According to r2SCAN shifted to the HSE06 gap, LuBa2SbO6 [Fm-3m] has a static refractive index n(0) of 1.95, an optical dielectric constant of 3.80, a 589 nm refractive index of 1.98, an Abbe number (ν_d) of 46, a threshold energy for direct absorption of 1 per micrometer of 5.65 eV and a computed onset energy in excess of the band gap E_g of 0.24 eV.

At the r2SCAN+rVV10 shifted to the HSE06 gap level, CuCs2Sb [Cmcm] shows a static refractive index n(0) of 2.55, an optical dielectric constant of 6.51, a 589 nm refractive index of 3.55, a zero-frequency electronic birefringence Δn(0) of 0.317, a 589 nm birefringence of 1.169 and a threshold energy for direct absorption of 1 per micrometer of 2.01 eV.

At the r2SCAN+rVV10 shifted to the HSE06 gap level, V3Nb2Ag15S20 [P-42m] shows a static refractive index n(0) of 2.39, an optical dielectric constant of 5.71, a 589 nm refractive index of 2.74, a zero-frequency electronic birefringence Δn(0) of 0.003, a 589 nm birefringence of 0.016 and a threshold energy for direct absorption of 1 per micrometer of 2.16 eV.

According to r2SCAN+rVV10 shifted to the HSE06 gap, PuAgBaTe3 [Cmcm] has a static refractive index n(0) of 2.78, an optical dielectric constant of 7.74, a 589 nm refractive index of 2.88, a zero-frequency electronic birefringence Δn(0) of 0.109, a 589 nm birefringence of 0.109 and a threshold energy for direct absorption of 1 per micrometer of 1.61 eV.

According to r2SCAN shifted to the HSE06 gap, IrPdAg2F8 [P-1] has a static refractive index n(0) of 1.98, an optical dielectric constant of 3.93, a 589 nm refractive index of 2.12, a zero-frequency electronic birefringence Δn(0) of 0.371, a 589 nm birefringence of 0.360 and a threshold energy for direct absorption of 1 per micrometer of 1.73 eV.

At the r2SCAN+rVV10 shifted to the HSE06 gap level, ReTl2Br6 [Fm-3m] shows a static refractive index n(0) of 2.24, an optical dielectric constant of 5.03, a 589 nm refractive index of 2.38, a threshold energy for direct absorption of 1 per micrometer of 2.87 eV, a computed onset energy in excess of the band gap E_g of 0.44 eV and a threshold energy for direct absorption of 10 per micrometer of 2.94 eV.

At the r2SCAN shifted to the HSE06 gap level, NaLiHgO2 [P3m1] shows a static refractive index n(0) of 2.23, an optical dielectric constant of 4.99, a 589 nm refractive index of 2.40, a zero-frequency electronic birefringence Δn(0) of 0.229, a 589 nm birefringence of 0.698 and a threshold energy for direct absorption of 1 per micrometer of 1.43 eV.

At the r2SCAN shifted to the HSE06 gap level, HgMg2F6 [P-31m] shows a static refractive index n(0) of 1.50, an optical dielectric constant of 2.24, a 589 nm refractive index of 1.51, a zero-frequency electronic birefringence Δn(0) of 0.002, a 589 nm birefringence of 0.002 and an Abbe number (ν_d) of 60.